First-principles data

hcp Cu, neutral monovacancy (Vac_Cu), 36-atom cell, from the pure elements
functional: EAM (force field)
defect formation energy: 1.27 eV
expt.: Cu (Fm-3m): vacancy formation energy 1.28 eV (best value from quenching and positron annihilation)